With GGA-PBEsol, we obtain for K$_{3}$SbO$_{4}$ [I-43m, cubic] a hole eff. mass (directional harmonic avg.) of 3.760 m0.